Calculated properties

SrY2O2 (I4/mmm)
functional: r2SCAN+rVV10
contrast of the reflectance between polarisations at 1550 nm: 42 points